Computed values

A gain peak (mostly the symmetric stretch of H bonded to Ru and Si) in the infrared difference spectrum (after less before, reacting groups only, field normal to the surface, 20 cm-1 line width) of the step Si-H* + Ru(EtCp)(dmpd) → Si-Ru(EtCp)* + Hdmpd (dmpd = 2,4-dimethylpentadienyl) on hydrogen-terminated silicon (100)-(2×1) with one hydrogen atom at each end of every dimer (1.2 nm² cell) was studied in r2SCAN+rVV10 (remark: the product may have lower forms), where its harmonic wavenumber equals 1629 1/cm. A Zn atom (bonded to 4 O at 1.92 to 2.12 Å) in amorphous In-Zn oxide (In:Zn = 1:2) (defect-free, quenched sample 4) was studied in r²SCAN (remark: such values missed their lab check; a learned potential made the glass), where its ⁶⁷Zn C_Q equals -24.6 MHz and its asymmetry parameter η of the electric field gradient tensor equals 0.57. polar orthorhombic (Pca21) ZrO2 with Lu on 6.25% of the cation sites and compensating vacancies on 1.56% of the O sites ((111) film at 0% biaxial strain, one quasi-random Zr30Lu2O63 cell, uniform polarization reversal with oxygen crossing the cation planes, through Pbcm) was studied in r²SCAN (remark: the same calculation in r2SCAN+rVV10 missed its lab check; real films switch at far lower fields), where its E_c (intrinsic, max. path slope, forward) equals 16.7 MV/cm and its E_c,int from the path's maximum slope, backward direction equals 15.4 MV/cm. Within r²SCAN, the Al_Zr–N_O center in ordered Hf0.5Zr0.5O2 (space group Pc) (polar orthorhombic phase, Hf and Zr in alternate (001) planes, charge +1, at a 3-fold site of O, C1 symmetry, atom: the defect's Al, with 4 O and 1 N as neighbours) is found to have an on-site force constant along the stiffest axis (all other atoms fixed) of 27.9 eV/Å², an intermediate principal value of the onsite force-constant tensor Φ_ii (all other atoms clamped) of 17.5 eV/Å² and an on-site force constant along the softest direction (all other atoms fixed) of 9.11 eV/Å². Within HSE06 on r2SCAN geometries, an In atom (bonded to 6 O; to 5 O without the defect; 3.45 Å from the defect) at an O vacancy (charge +2; the missing O was bonded to 3 In; nearest metals In at 2.2 Å, In at 2.3 Å, In at 2.4 Å, In at 3.1 Å and In at 3.2 Å) in amorphous In2O3 (remark: such values missed their lab check, which had only other elements; a learned potential made the glass) is found to have an indium-115 quadrupolar coupling C_Q of 269 MHz. the aqueous oxidation of the Si-Sb bond of SiH2(OH)-SbH2 (a cluster model of antimony-doped silicon) by peracetic acid with HF (3 further explicit waters, etchant at 1 mol/L, its parts already together, an alternative to the lowest path found, multistep oxidation) was studied in r2SCAN-D4/SMD//B3LYP-D4 (remark: this method missed its lab check; rough, as a constrained structure stands in for a saddle), where its Gibbs free energy barrier at 25 °C (largest rise from the reactants or any preceding minimum) equals 38.3 kJ mol⁻¹. Within ωB97M-V//ωB97X-D3(BJ), the gas-phase protonolysis RuOF4 + (CH3)2NNH2 → RuO(CH3N(CH3)NH)F3 + HF is found to have a κ_Eckart (highest TS, 100 °C) of 1, a κ_Eckart (highest TS, 200 °C) of 1, a κ_Eckart (highest TS, 300 °C) of 1 and a κ_Eckart (highest TS, 400 °C) of 1. Within LAK ΔSCF on r2SCAN geometries, an O atom (neighbours Ga at 1.84 Å (which has 4 O), Ga at 1.85 Å (4 O), Ga at 1.92 Å (5 O); 3.8 Å from the defect) at interstitial H (charge -1; as H on metal; nearest metals Ga at 1.6 Å, Ga at 2.6 Å, Ga at 2.7 Å, Ga at 2.8 Å and Zn at 2.9 Å) in a-Ga-Zn-O (cation ratio Ga:Zn = 5:1) (remark: not checked against measurements; a learned potential made the glass; usually not the lowest form at this charge; without the cell's charged background, about 0.2 eV higher per unit of positive charge) is found to have an O 1s core-level binding energy shift relative to the O average in the defect-free film of 0.81 eV. the gas-phase abstraction Rh(MeCp)(chd) + OH → Rh(cyclo[CH2CHCHCHCHCH])(MeCp) + H2O (chd: 1,3-cyclohexadiene) was studied in r2SCAN-D4//ωB97X-D3(BJ) (remark: the same calculation in ωB97M-V missed its lab check on activation energies; part of the path wasn't followed, so the barrier may be higher), where its enthalpic barrier at 298 K from infinitely separated reactants along the doublet reaction path equals -95.1 kJ mol⁻¹. The reaction Ge-O + NH3 → Ge-NH2 + H-O of one molecule with one Ge-O bond in a-GeO2 (at one 1.76 Å bond picked for a low product, with the attacked Ge bonded to 4 O, and the leaving O to 2 Ge at an angle of 142° to the bond, before the molecule comes) was studied in r2SCAN+rVV10 (remark: a learned potential made the glass), where its Bader effective charge of the Ge being attacked equals 2.54 e and its q_Bader(leaving O) equals -1.26 e. the dissociation of adsorbed CH3CC into adsorbed CH2CC and H on the Co/Si-terminated CoSi2(110) surface was studied in r2SCAN+rVV10//rev-vdW-DF2 (remark: the same calculation in rev-vdW-DF2 missed its lab check), where its transition-state energy relative to the adsorbed reactant equals 1.26 eV. The removal of one surface atom as RhI3(g) on I adsorbed on clean Rh(111), coverage 12.1 nm⁻² (0.75 nm² cell) was studied in RPBE//r2SCAN+rVV10 (remark: not checked against measurements; a rebuilt layer, which a real surface needn't reach; an upper bound; r2SCAN+rVV10's magnetism here may be an artefact), where its removal energy at the easiest site found, with any ligands taken from the surface equals 0.92 eV. Within r²SCAN, a single Br atom inserted into amorphous TaN (mean over cells, at the most stable site) (remark: a most stable site has a host atom moved to another place, and a lower one may have been missed; a learned potential made the glass) is found to have a d_NN of Br of 2.62 Å and a bromine coordination number of 8. A Mn_Si center in sinoite (Si2N2O) (net spin 3 μB at charge 0 and 4 μB at charge -1) was studied in HISS (remark: such values missed their lab check), where its reorganisation energy λ for q = 0, starting at the q = -1 equilibrium geometry equals 0.97 eV, its Huang–Rhys factor in charge state 0, starting from the geometry of charge state -1 equals 15, its effective phonon frequency ħΩ for charge state 0 in the 0/-1 configuration coordinate diagram equals 56 meV, its reorganisation energy λ for q = -1, starting at the q = 0 equilibrium geometry equals 1.08 eV, its Huang–Rhys factor in charge state -1, starting from the geometry of charge state 0 equals 17 and its effective phonon frequency ħΩ for charge state -1 in the 0/-1 configuration coordinate diagram equals 54 meV. Within r²SCAN, the 12 O atoms (those within 4 Å of the defect) at interstitial H (charge -1; as H on metal; nearest metals In at 1.8 Å, In at 2.3 Å, In at 2.7 Å, In at 3.0 Å and Ga at 3.2 Å) in amorphous oxide with a metal composition of In:Ga:Zn = 3:1:1 (remark: not checked against measurements; a learned potential made the glass; usually not the lowest form at this charge; without the cell's charged background, about 0.2 eV higher per unit of positive charge) is found to have a mean initial-state O 1s core-level shift (CLS) in binding energy vs. the same atoms without the defect of -0.12 eV. Within LDA, Ga/Lu co-substituted wurtzite AlN with cation-site fractions of 16.7% Ga and 16.7% Lu (stress-free, one quasi-random Al32Ga8Lu8N48 cell, uniform polarization reversal through the layered hexagonal structure) (remark: the same calculation in r2SCAN+rVV10 missed its lab check; real films switch at far lower fields) is found to have an E_c (intrinsic, max. path slope, forward) of 24.1 MV/cm and an E_c,int from the path's maximum slope, backward direction of 24.4 MV/cm. Within rev-vdW-DF2, an ordered monolayer of the phosphonic acid C18H39O3P (R-PO(OH)2 → RPO3* + H2, R = octadecyl) on clean Au(111) (3.43 molecules per nm², 1 per cell) (remark: this kind of calculation missed its lab check; without the herringbone reconstruction) is found to have a SAM thickness (uncoated surface's top atom to molecules' top atom, H atoms excluded) of 18.0 Å. a polar orthorhombic ZrO2(111) thin film (space group Pca2_1) with palladium (111) top and bottom electrodes shorted together (6 cation planes thick, fcc Pd strained to fit the film, abrupt single-domain model, polarization counted from cubic fluorite) was studied in spin-polarized r2SCAN+rVV10 on geometries relaxed without spin (remark: the same calculation in r2SCAN+rVV10 missed its lab check; includes any change in the interface's bonding), where its change in electron Schottky barrier height on polarization reversal (P away from minus toward the electrode) equals 0.16 eV. cleavage of hydrogen from surface-bound CH2, with CH and H both staying adsorbed, on NiAl(100) terminated by aluminum was studied in r2SCAN+rVV10//rev-vdW-DF2 (remark: not checked against measurements), where its reaction energy at infinite separation of the adsorbed species equals 0.01 eV. Within HSE06 on r2SCAN geometries, an O atom (neighbours Ga at 1.96 Å (which has 5 O), In at 2.19 Å (6 O), In at 2.19 Å (5 O), In at 2.32 Å (7 O); 3.99 Å from the defect) at an O vacancy with one H 2.6 Å away (charge -1; as H on metal; the missing O was bonded to 3 In and 1 Zn; the metals nearest to the vacant site are Ga at 1.7 Å, In at 1.7 Å, In at 2.5 Å, In at 2.9 Å and Zn at 3.2 Å) in amorphous In-Ga-Zn oxide (In:Ga:Zn = 4:1:1) (remark: such values missed their lab check; a learned potential made the glass; metals trap two of the electrons, and in HSE06 such forms are almost never as stable as charge +1; the sign means little, as η is near 1) is found to have a nuclear quadrupole coupling constant C_Q of ¹⁷O of -2.39 MHz and an asymmetry parameter η of the electric field gradient tensor of 0.94. Within r2SCAN on HSE06 geometries, a Ti_Ga center in zinc-blende GaP (charge 0, spin 1/2, about D2 symmetry, nucleus: Ti with 4 P at 2.42 to 2.43 Å, part of the defect and with the most spin) (remark: transition-metal guests' couplings missed their lab check; the orbital term is left out, and may be large; in a test radical the isotropic part was over 25% off the all-electron value) is found to have a dipolar hyperfine constant T for ⁴⁷Ti (A∥ = a_iso + 2T) of 11.0 MHz. Within LDA, a parallel bilayer of GaSe-type AlSe in AbbA AbbA stacking (sites lettered from the bottom, anions in capitals) (remark: not checked against measurements) is found to have a sliding energy measured from the AbbA BccB registry of 50.08 meV per unit cell and an interlayer spacing d (between the facing atomic planes) of 3.836 Å. Within HISS, an interstitial O atom close to the interface between SiO2 and 4H-SiC(11-20) (0.0 Å into the amorphous SiO2 from interface 1, bonded to 3 Si at charge +2, bonded to 2 Si at charge -2) (remark: one site in one model; the defect moves or rebonds away from this site; the same calculation in HSE06 missed its lab check) is found to have a U_eff (q = -1) of -1.55 eV. an intermediate of the gas-phase ligand exchange ScCp2Cl + Zn(C2H5)2 → Sc(C2H5)Cp2 + Zn(C2H5)Cl (singlet, with both the old and the new bonds, off the path) was studied in ωB97M-V//ωB97X-D3(BJ) (remark: not checked against measurements), where its enthalpy relative to the separated reactants at 298 K equals -74.8 kJ mol⁻¹.